Formula	Symmetry	Functional	Calculated band gap Eg [eV]	experimental value
Cu2MgSnS4	I-42m	DD-RSH-CAM with spin-orbit coupling	2.08	band gap 1.6 eV
Ca7Zn16SiSb16	C2/m	HSEsol	0.59	-